Crystal	Symmetry	Case	Functional	Remark	Result
monoclinic ordered ZrPtSn0.25Ge0.25Si0.5	Pm	-	PBE0	-	Hill-averaged shear modulus GH 74.56 GPa; Hill Young's modulus EH 194.1 GPa; frequency of the highest optical mode at Γ in the computed cell 310.3 cm-1; isotropic Poisson ratio (VRH) 0.302; longitudinal wave velocity of the polycrystalline aggregate 5.168 km/s; polycrystalline shear wave velocity 2.755 km/s
rhombohedral La2ZnCrO6	R-3	neutral vacant La site, 40-atom cell	HSE06	doubtful	theoretical maximum bandgap in the neighbourhood of the Fermi energy 1.727 eV
tetragonal Zr2TiNb2N5	I4mm	(110) slab, 8.8 Å film	HSE06	doubtful: it includes the strain energy of another functional's geometry	surface energy γ 1.24 J m⁻²
trigonal LaScPd2Ga2	P-3m1	(10-10) slab, 11.5 Å film	r2SCAN	doubtful	density of states within about 0.2 eV of the Fermi energy 0.748 states/eV per atom
BeHg4Se5	I-4	-	WC	-	enthalpy of formation -0.32 eV per atom
monoclinic Ga6Al4AsN3P6	C2	-	HSE06	-	theoretical E_gap 1.40 eV
tetragonal Mo3Si4	I4/mmm	neutral Si on the Mo site (14-fold site), 35-atom cell, Si-rich	PBEsol	-	energy of formation 0.97 eV
Na2UO4	Pbam	Mg substituting for Na, 1 in 8	DD-RSH-CAM	doubtful: the cells may be in different spin or electronic states, so their differences needn't come from the stated change	theoretical maximum bandgap in the neighbourhood of the Fermi energy 2.037 eV; theoretical energy separation between the highest filled and lowest empty states 1.799 eV; maximum local spin moment 0.578 Bohr magnetons